{"compound": "adsorbed MoOCl3 on the Mo–Si-terminated t-MoSi2(110) surface (t = tetragonal)", "method": "RPBE//rev-vdW-DF2", "remark": "the same calculation in rev-vdW-DF2 missed its lab check on binding energies", "harmonic free energy of adsorption at 10 Pa (200 °C) [eV]": -1.16, "harmonic free energy of adsorption at 10 Pa (300 °C) [eV]": -0.85, "harmonic free energy of adsorption at 10 Pa (400 °C) [eV]": -0.54}
{"compound": "Si segregant at the coincidence interface between Rh(111) and β-Si3N4(0001)", "system": "on the most open Rh position, 1 solute per 1.56 nm², 25:3 surface-cell ratio, 30° in-plane rotation, Si3N4 under 2% and 2% strain", "method": "r2SCAN", "remark": "not checked against measurements; an idealized interface, with no sites tried inside the Si3N4", "segregation energy from a substitutional site in bulk Rh (negative if bound) [eV]": -0.38}
{"compound": "hexagonal gallium(III) nitride (GaN)", "space_group": "P63mc", "system": "hexagonal wurtzite, shear plane (10-11), shear direction [-12-10], cell otherwise free to deform", "method": "HSE06 on r2SCAN geometries", "remark": "the same calculation in r2SCAN missed its lab check", "ideal shear strength (estimated at r2SCAN's peak strain) [GPa]": 24.4}
{"compound": "heavily carbon-doped InP (F-43m, 1.2×10²¹ dopant atoms/cm³ on 6.25% of the phosphorus sites)", "system": "periodic impurity array (q = 0), undoped r2SCAN+rVV10 latt. params., w/o SOC", "method": "r2SCAN", "remark": "the same calculation in HSE06 missed its lab check", "rise of the absorption edge [eV]": 0.310, "optical effective mass of the holes [m_e]": 0.559, "unscreened plasma energy [eV]": 1.74}
{"compound": "La- and Nb-codoped o-ZrO2 (Pca2₁), La at 3.12% and Nb at 3.12% of the cation sublattice", "system": "zero pressure, one Zr30LaNbO64 SQS", "method": "HSE06", "mean static permittivity (at fixed strain)": 26.2, "static permittivity along the long axis a (at fixed strain)": 21.7, "static permittivity along b (at fixed strain)": 28.4, "static permittivity along the polar axis c (at fixed strain)": 28.3}
{"compound": "gas-phase DEA channel Ti(GeH3)Cl3 + e⁻ → TiCl3⁻ + GeH3", "method": "ωB97M-V//ωB97X-D3(BJ)", "remark": "not checked against measurements", "thermochemical threshold energy at 0 K [eV]": -0.72}
{"compound": "underdense amorphous InGaZnO4 of density 5.53 g/cm³", "system": "Ga atom (bonded to 4 O at 1.83 to 1.88 Å), non-defective cell, melt-quench realization 4", "method": "HSE06 on r2SCAN geometries", "remark": "such values missed their lab check; a learned potential made the glass", "quadrupole coupling C_Q of ⁷¹Ga [MHz]": 10.3}
{"compound": "gas-phase dissociation InEtCl → InCl + C2H5", "method": "CCSD(T)//ωB97X-D3(BJ)", "remark": "not checked against measurements", "bond dissociation energy at 0 K [eV]": 0.41}
{"compound": "amorphous SiO2 with 4.1 OH per nm²", "system": "reaction O-H* + SiH(NMe2)3 → O-SiH(NMe2)2* + HNMe2 (SiH(NMe2)3 = tris(dimethylamino)silane), 1.45 nm² cell", "method": "ωB97M-V//r2SCAN+rVV10", "remark": "r2SCAN+rVV10 missed its lab check on barriers; one patch of a glass that a learned potential made; the slab has a lower form", "activation barrier (from the adsorbed state) [eV]": 0.56, "transition-state energy (relative to the separated reactants) [eV]": -0.67}
{"compound": "the reaction SiH2I* → SiH2* + I* on Si-terminated C49-TiSi2(021) (axes a < c < b)", "method": "harmonic transition-state theory on optB88-vdW//rev-vdW-DF2", "remark": "the same calculation in rev-vdW-DF2 missed its lab check on barriers", "log10 of the forward rate constant in s⁻¹ (200 °C)": 8.3, "log10 of the forward rate constant in s⁻¹ (300 °C)": 9.1, "log10 of the forward rate constant in s⁻¹ (400 °C)": 9.7, "log10 of the backward rate constant in s⁻¹ (300 °C, per site at unit coverages)": 5.5}
{"compound": "gaseous In(vinyl)2", "system": "name: divinylindium", "method": "ωB97M-V//ωB97X-D3(BJ)", "remark": "not checked against measurements", "vertical ionization energy [eV]": 7.02, "adiabatic ionization energy [eV]": 5.93, "vertical electron affinity [eV]": 1.02, "adiabatic electron affinity [eV]": 1.58, "anion vertical detachment energy [eV]": 1.90}
{"compound": "bulk SiGe (F-43m) in which 3.7% of the silicon sites are occupied by indium (impurity density 8.7×10²⁰ cm⁻³)", "system": "neutral dopants arranged periodically in an ordered alloy, fixed undoped r2SCAN cell, without spin-orbit interaction", "method": "LAK on r2SCAN geometries", "remark": "not checked against measurements", "number of free holes per dopant": 1}
{"compound": "otherwise H-covered Si(001)-2×1 with unrebonded SB steps", "system": "reaction Cl* + H* → HCl(g) (recombinative desorption) at two neighbouring atoms of a step's edge (Ge-Cl and Ge-H), 4.73 nm² cell", "method": "transition-state theory on HSE06-D3(BJ)//r2SCAN+rVV10 with a CCSD(T) cluster correction", "remark": "r2SCAN+rVV10 missed its lab check on barriers; a spin crossing wasn't calculated; a state with two lone dangling bonds may have a lower, spin-polarized form; the products lie above the transition state; the saddle may be that of another motion", "log10 of the rate constant of crossing the barrier in s⁻¹ (400 °C)": -3.1, "log10 of the rate constant of crossing the barrier in s⁻¹ (600 °C)": 0.9, "log10 of the rate constant of crossing the barrier in s⁻¹ (800 °C)": 3.4, "log10 of the rate constant of crossing the barrier in s⁻¹ (1000 °C)": 5.1}
{"compound": "β-Si3N4(0001) with 6.0 NH2/nm² and 6.0 NH/nm²", "system": "band of the twist of NH2 bonded to two Si (mixed with the Mo-N stretch of N bonded to Mo and Si; Si-N stretch of N bonded to Mo and Si; the lower in wavenumber of 2 such; one mode per cell) at the reacting site after the step N-MoF5* + NH3 → N-MoF4(NH2)* + HF (earlier: MoF6 binds at N-H and loses F as HF; one surface proton had also moved), 1.5 nm² supercell", "method": "PBEsol", "remark": "such values missed their lab check in r2SCAN+rVV10; the product may have lower forms", "harmonic wavenumber [cm-1]": 1061}
{"compound": "gas-phase dissociative ionization e⁻ + isoprene → CH3CCH2 + C2H3⁺ + 2 e⁻", "system": "parent molecule: 2-methyl-1,3-butadiene", "method": "r2SCAN-D4//ωB97X-D3(BJ)", "thermochemical threshold energy at 0 K [eV]": 13.20}
{"compound": "an isolated pair of neutral Ag and Au atoms", "system": "lowest electronic state found, classical scattering by the repulsive part of the potential, by centre-of-mass energy", "method": "scalar-relativistic r2SCAN", "remark": "not checked against measurements", "momentum-transfer cross section (at 100 eV) [Å²]": 5.58, "momentum-transfer cross section (at 300 eV) [Å²]": 3.66, "momentum-transfer cross section (at 1000 eV) [Å²]": 2.11, "momentum-transfer cross section (at 3000 eV) [Å²]": 1.19}
{"compound": "porous organosilicate glass (SiCOH) with two methyl groups to three Si (modelled as Si27C18O45H54)", "system": "one Ne atom, at one cell's lowest site, centred 2.46 Å from the nearest atom of the undisturbed glass, closest contact Ne to H 2.54 Å", "method": "rev-vdW-DF2 on r2SCAN+rVV10 geometries", "remark": "not checked against measurements; the glass is a bond-switching model", "solution energy (from the free gas, negative if bound) [eV]": -0.08}
{"compound": "otherwise H-terminated Ge(110)", "system": "reaction AsCl3(g) → AsCl2* + Cl* (dissociative adsorption) at two bonded surface atoms (bare Ge and bare Ge), surface cell area 1.36 nm²", "method": "RPBE//r2SCAN+rVV10", "remark": "not checked against measurements", "adsorption energy before reaction (negative if bound) [eV]": 0.22, "reaction energy (from the separated reactants to the product) [eV]": -0.89}
{"compound": "gaseous CCl3Br", "system": "name: bromotrichloromethane", "method": "ωB97X-D3(BJ)", "Hirshfeld charge on the C atom [e]": 0.02, "Hirshfeld charge on each Cl atom [e]": -0.01, "Hirshfeld charge on the Br atom [e]": 0.00}
{"compound": "amorphous HfO2 surface with an OH density of 6.7 nm⁻²", "system": "reaction [C4H9S]* + Ru(EtCp)2 → EtCp* + [C4H9S]Ru(EtCp) (Ru(EtCp)2 = bis(ethylcyclopentadienyl)ruthenium) at a full inhibitor layer of butanethiol (bound by BuSH + OH* → C4H9S* + H2O; 3.3 per nm²), less one molecule per cell,, in-plane cell area 1.19 nm², pressure of the gas 10 Pa", "method": "transition-state theory on HSE06-D3(BJ)//r2SCAN+rVV10", "remark": "not checked against measurements; a lower path may exist; from a constrained structure, not a true saddle; one patch of a glass that a learned potential made; the constraint may raise the top; the separated products may be too high; the true top may be higher; with estimated vibrations", "log10 of the net rate per site in s⁻¹, ignoring competing reactions (150 °C)": -37.5, "log10 of the net rate per site in s⁻¹, ignoring competing reactions (250 °C)": -30.7, "log10 of the net rate per site in s⁻¹, ignoring competing reactions (350 °C)": -26.1}
{"compound": "hexagonal tantalum disilicide (TaSi2)", "space_group": "P6222", "system": "Si_Ta-V_Ta pair", "method": "r2SCAN", "remark": "not checked against measurements", "binding energy (positive if they attract) (Ta vacancy and Si on Ta's site) [eV]": 0.35}
{"compound": "the gas-phase reaction PH2(NiPr2) → PH3 + iPrN=CMe2", "method": "PBE0-D3(BJ)", "remark": "not checked against measurements", "reaction enthalpy at 298 K [kJ/mol]": 55.0, "reaction entropy at 298 K and 1 bar [J/(mol K)]": 172}
{"compound": "Ir(111) surface with a 1/4 ML (2×2) oxygen overlayer in fcc hollow sites", "system": "Hf atom (bonded to 3 N and 5 C, and to O of the surface) of intact adsorbed HfCp(NMe2)3, adsorbed at a surface density of 0.98 × 10¹⁴ per cm²", "method": "r2SCAN ΔSCF on r2SCAN+rVV10 geometries", "remark": "not checked against measurements; less sure for a transition metal in a compound", "core-level Hf 4f7/2 binding-energy shift (relative to Hf bonded to 3 N and 5 C in gaseous HfCp(NMe2)3, after adding the adsorbate-free surface's work function) [eV]": 0.80, "initial-state part of the Hf 4f7/2 shift (relative to Hf bonded to 3 N and 5 C in gaseous HfCp(NMe2)3, after adding the adsorbate-free surface's work function) [eV]": 2.60, "final-state (screening) part of the Hf 4f7/2 shift (relative to Hf bonded to 3 N and 5 C in gaseous HfCp(NMe2)3, after adding the adsorbate-free surface's work function) [eV]": -1.80}
{"compound": "amorphous 2:1:1 indium-gallium-zinc oxide", "system": "Ga atom (bonded to 4 O; 2.70 Å from the defect) at interstitial H (charge -1; as H on metal; nearest metals Zn at 1.6 Å, In at 2.1 Å, Ga at 2.7 Å, Zn at 2.8 Å and In at 3.2 Å)", "method": "HSE06 on r2SCAN geometries", "remark": "such values missed their lab check; a learned potential made the glass; usually not the lowest form at this charge", "quadrupole coupling C_Q of ⁷¹Ga [MHz]": 14.3}
{"compound": "isolated neutral Ge–Mo atom pair", "system": "lowest-lying state found, central collision (b = 0), energy in the centre-of-mass frame", "method": "scalar-relativistic MP2", "remark": "not checked against measurements", "distance of closest approach (at 1000 eV) [Å]": 0.616}
{"compound": "Hf0.25Zr0.75O2 (Pca2₁) doped with Ce at 6.25% of the cation sublattice", "system": "zero pressure, one Zr23Hf7Ce2O64 SQS", "method": "r2SCAN", "remark": "not checked against measurements", "mean optical permittivity": 5.09}
{"compound": "gallium-doped Hf0.5Zr0.5O2 in the polar Pca2_1 phase, Ga on 12.5% of cation sites with compensating V_O on 3.12% of O sites", "system": "(001) film with ε_xx = ε_yy = -2% in the film plane, one quasirandom Hf14Zr14Ga4O62 supercell, monodomain, index 1 for the long axis, index 3 for the polarization direction relative to fluorite", "method": "r2SCAN+rVV10", "remark": "not checked against measurements", "elastic constant C11 [GPa]": 377, "elastic constant C22 [GPa]": 371, "elastic constant C33 [GPa]": 391, "elastic constant C23 [GPa]": 141, "elastic constant C13 [GPa]": 108, "elastic constant C12 [GPa]": 163}
{"compound": "monoclinic (P21/c) ZrO2 with Al on 3.12% and Sc on 3.12% of cation sites and compensating vacancies on 1.56% of O sites", "system": "zero pressure, one Zr30AlScO63 SQS", "method": "PBEsol", "remark": "not checked against measurements", "shortest edge of the pseudocubic cell [Å]": 5.129, "middle edge of the pseudocubic cell [Å]": 5.193, "longest edge of the pseudocubic cell [Å]": 5.279}
{"compound": "gas-phase reaction (CH3)3CNH2 → CH3C(CH3)CH3 + NH2", "method": "RPBE//PBE0-D3(BJ)", "remark": "not checked against measurements", "reaction enthalpy at 298 K [kJ/mol]": 296.3}
{"compound": "Ga3≡N• dangling bond near the SiO2/GaN(1-100) interface", "system": "0.7 Å into the GaN from interface 2, total charge 0, reaction: N• + H2 → N-H + H", "method": "r2SCAN+rVV10", "remark": "one path at one site in one model; not checked against measurements", "energy of the initial state relative to the neutral dangling bond alone and H2 in the gas [eV]": -0.13, "energy of the transition state relative to the neutral dangling bond alone and H2 in the gas [eV]": 0.05, "energy of the final state relative to the neutral dangling bond alone and H2 in the gas [eV]": -0.48, "reaction energy from separated reactants to separated products [eV]": -0.31}
{"compound": "electron-impact dissociative attachment of SiO2 gas forming SiO and O⁻", "method": "PBE0-D3(BJ)//ωB97X-D3(BJ)", "remark": "not checked against measurements", "thermochemical threshold energy at 0 K [eV]": 2.93}
{"compound": "the reaction Ru(Me-amd)2(CO)2(g) + SiH4(g) → Ru(s) + SiH3N(C(CH3)(NCH3))(CH3)(g) + CH3NHCHCH2(g) + CH2NH(g) + 2 CO(g)", "system": "Me-amd: N,N'-dimethylacetamidinate", "method": "r2SCAN+rVV10//rev-vdW-DF2", "remark": "this method missed its lab check, putting depositions too far uphill", "electronic reaction energy [eV]": 2.83, "reaction free energy with each gas at 1 bar (200 °C) [eV]": 0.50, "reaction free energy with each gas at 1 bar (300 °C) [eV]": 0.04, "reaction free energy with each gas at 1 bar (400 °C) [eV]": -0.42}